Calculated properties

DFT-PBEsol predicts that Hf substituting for Sc (HfSc) in Sc$_{2}$Ru$_{3}$Ni in R-3m, #166 (1 of 8 replaced) has a substitution energy of 0.0 eV.

r2SCAN+SOC gives Si substituting for Ga (SiGa) (site 2 of 3) in La$_{2}$CuGa$_{4}$Al$_{3}$ in C222, #21 (1 of 12 replaced) a substitution energy of 0.6 eV.

DFT (r2SCAN) predicts that Si substituting for As (SiAs) in FrK$_{2}$As in Fm-3m, #225 (1 of 8 replaced) has a substitution energy of 2.9 eV.

DFT (r2SCAN) gives Ga substituting for Zn (GaZn) (next to 1 Ni and 2 Zn) in La$_{2}$NiZn$_{3}$ in Pmm2, #25 (1 of 12 replaced) a substitution energy of -0.6 eV.

hybrid DFT (HSE06) gives Rh substituting for Si (RhSi) in magnesium orthosilicate in Cmc2$_{1}$, #36 (1 of 6 replaced) (remark: doubtful: it includes the strain energy of another functional's geometry) a substitution energy of 6.1 eV.

DFT-PBEsol gives Ge substituting for Ga (GeGa) (site 2 of 3) in ordered In$_{0.25}$Ga$_{0.75}$Sb in Pm, #6 (1 of 12 replaced) (remark: doubtful) a substitution energy of 0.8 eV.

PET-MAD-S 1.6 (machine-learned potential) predicts that Ag substituting for W in δ-WN in P-6m2 (1 in 18) has a substitution energy of 0.7 eV.

hybrid DFT (HSE06) gives S substituting for As (SAs) in CuZnAs in Cmc2$_{1}$, #36 (1 of 8 replaced) a substitution energy of 0.3 eV.

DFT (r2SCAN) gives Al substituting for Ga (AlGa) in MAX-phase Ti$_{2}$GaN (1 of 8 replaced) a substitution energy of 0.2 eV.

SOGGA predicts that Ta substituting for Ca (site 2 of 3) in Ca2MgAg3 in P-3m1 (1 in 12) (remark: doubtful: it includes the strain energy of another functional's geometry) has a substitution energy of 2.0 eV.

r2SCAN+SOC gives Hf substituting for Zr (HfZr) (site 1 of 3) in Zr$_{6}$TiC$_{7}$ in C2/m, #12 (1 of 18 replaced) (remark: doubtful: it includes the strain energy of another functional's geometry) a substitution energy of -0.1 eV.

r2SCAN+SOC predicts that Sn substituting for Al (SnAl) in Nb$_{2}$AlC MAX phase (1 of 8 replaced) (remark: doubtful: it includes the strain energy of another functional's geometry) has a substitution energy of 0.4 eV.

BEEF-vdW gives Cu substituting for Fe (CuFe) (next to 8 Fe) in D03-ordered triiron aluminide (1 of 24 replaced) (remark: doubtful: it includes the strain energy of another functional's geometry) a substitution energy of 0.7 eV.

DFT-PBEsol predicts that In substituting for Cu (InCu) in Pt$_{2}$CuAl in P4/mmm, #123 (1 of 8 replaced) has a substitution energy of 0.4 eV.

hybrid DFT (HSE06) gives Cu substituting for Pt (CuPt) in A15 Mo$_{3}$Pt (1 of 8 replaced) a substitution energy of 1.0 eV.

r2SCAN+rVV10 gives Sn substituting for Ge (SnGe) in Y$_{5}$Ge$_{3}$ in P6$_{3}$/mcm, #193 (1 of 12 replaced) a substitution energy of 0.3 eV.

vdW-DF-cx gives As substituting for S (AsS) (site 2 of 3) in In$_{6}$TeS$_{3}$Se$_{2}$ in P3m1, #156 (1 of 9 replaced) (remark: doubtful: it includes the strain energy of another functional's geometry) a substitution energy of 1.6 eV.

PET-MAD-S 1.6 (machine-learned potential) predicts that Pb substituting for Al (PbAl) in L12 titanium trialuminide (1 of 24 replaced) has a substitution energy of 2.0 eV.

BEEF-vdW gives Pb substituting for Sn in A15 Mo3Sn in Pm-3n (1 in 8) (remark: doubtful: it includes the strain energy of another functional's geometry) a substitution energy of 1.6 eV.

PBEsol+D3(BJ) gives Si substituting for Sb in K4Cu2SbBi in Amm2 (1 in 4) (remark: doubtful: it includes the strain energy of another functional's geometry) a substitution energy of 1.8 eV.

DFT (r2SCAN) predicts that Se substituting for Te (SeTe) (site 2 of 4) in Hg$_{2}$ZnSTe$_{2}$ in Cm, #8 (1 of 12 replaced) has a substitution energy of -0.4 eV.

DFT-PBEsol gives Re substituting for Mn (ReMn) in Hf$_{2}$CrMn$_{3}$ in R-3m, #166 (1 of 12 replaced) a substitution energy of -0.1 eV.

r2SCAN+D3(BJ) gives Pb substituting for In (PbIn) in In$_{2}$Bi$_{2}$Te$_{5}$ in P-3m1, #164 (1 of 8 replaced) a substitution energy of 0.0 eV.

PET-MAD-S 1.6 (machine-learned potential) gives Zr substituting for Sb (ZrSb) in permingeatite (Cu$_{3}$SbSe$_{4}$) (1 of 4 replaced) a substitution energy of -3.3 eV.